Computed values

We ran DFT (r2SCAN) on YCo2B2C (I4/mmm, tetragonal) and found that its B0 is 191 GPa.